{"compound": "monoclinic Ca6Ge2O", "space_group": "P21/c", "method": "r2SCAN", "bulk over shear modulus": 1.18, "longitudinal sound speed [km/s]": 5.08, "transverse sound speed [km/s]": 3.20, "mean sound speed [km/s]": 3.52, "Debye temperature [K]": 358, "minimum lattice thermal conductivity [W/(m K)]": 0.75}